{"formula": "HfSiO4", "sg": "I41/amd", "case": "V substituting for Hf, 12.5% V", "xc": "HSE06", "lattice constant a [Å]": 6.558, "unit-cell parameter c [Å]": 5.930, "mean distance between the dopant and its 8 nearest neighbours [Å]": 2.103, "change in cell volume per atom [%]": -1.498}